## hexagonal Zr$_{2}$N$_{2}$Te [P6$_{3}$/mmc], (11$\bar{2}$0) facet, 7.3 Å film
HISS results
ionization potential (IP): 5.98 eV

## Ruddlesden–Popper Sr$_{3}$Ti$_{2}$O$_{7}$ [I4/mmm], Mo$_{\mathrm{Sr}}$ center (12-fold site), 16.7% Mo
DFT (PBEsol) results
remark: doubtful: two programs disagree under PBEsol
largest local magnetic moment (spin contribution): 1.119 μ_B

## monoclinic Ca$_{3}$Pt$_{7}$Al$_{2}$ [C2/m], Al$_{\mathrm{Ca}}^{×}$ center (20-fold site), 36-atom cell
r2SCAN meta-GGA results
mean outward relaxation of the nearest neighbours around the defect: -0.014 Å
largest atomic shift in the host crystal: 0.396 Å

## hexagonal InGaO$_{3}$ [P6$_{3}$/mmc], P$_{\mathrm{Ga}}$ center, 1 in 6
r2SCAN+rVV10 results
theoretical largest spacing between adjacent energy levels near the Fermi level: 1.677 eV
theoretical highest occupied to lowest unoccupied eigenvalue gap: 0.000 eV
measured: undoped InGaO3 (β-Ga2O3 type, C2/m): band gap = 3.3 eV (approximate)

## orthorhombic MgCoAs [Pnma], (010) facet, 5.9 Å film
r2SCAN meta-GGA results
mean density of states in a window of roughly ±0.2 eV centred on E$_{F}$: 0.863 states/eV per atom

## monoclinic Ti$_{3}$VGe$_{4}$Si$_{4}$ [C2], H$_{\mathrm{i}}^{×}$ center, 36-atom cell
r2SCAN+SOC results
mean density of states in a window of roughly ±0.4 eV centred on E$_{F}$: 0.320 states/eV per atom

## ScNiC$_{2}$, (100)-oriented slab, about 8 Å thick, with Fe for the outermost Ni
DFT (PBEsol) results
work function: 3.95 eV

## rhombohedral In$_{3}$GaAsSb$_{3}$ [R3m], (11$\bar{2}$0) facet, 6.7 Å film
r2SCAN meta-GGA results
surface energy per unit area: 0.49 J/m^2

## Pt5S5Se4Te [P3m1]
GFN1-xTB (tight binding) results
mean density of states in a window of roughly ±0.4 eV centred on E$_{F}$: 0.268 states/eV per atom

## monoclinic Ga$_{7}$P$_{5}$Sb$_{2}$ [Cm], Zn$_{\mathrm{Ga}}$ center (site 3 of 7), 1 in 21
HSE06 hybrid DFT results
remark: doubtful: it includes the strain energy of another functional's geometry
substitution energy: 0.09 eV

## rhombohedral Nb$_{4}$VSn$_{2}$ [R$\bar{3}$m], (0001) facet, 13.1 Å film
r2SCAN meta-GGA results
net magnetization: 0.08 μB/atom

## tetragonal ScRu$_{4}$Sn$_{3}$ [I4/mmm], (100) facet, 4.5 Å film
HSE06 hybrid DFT results
remark: doubtful: it includes the strain energy of another functional's geometry
surface energy per unit area: 1.90 J/m^2